DFT results

formula & system & functional & remark & isotropic ¹³C hyperfine coupling constant [MHz] & axial component b of the carbon-13 hyperfine tensor (A∥ = a + 2b) [MHz] \\
\hline
4H-carborundum & S$_{\mathrm{Si}}$ center, 4H polytype, charge -1, spin 1/2, on the quasi-cubic site of Si, about Cs symmetry, nucleus: C with 1 S at 1.87 Å and 3 Si at 1.88 Å, 3.27 Å from the atom with the most spin & r2SCAN on HSE06 geometries & rough, as it's sensitive to the k-mesh; in a test radical the isotropic part was over 25% off the all-electron value & 64.8 & 12.7 \\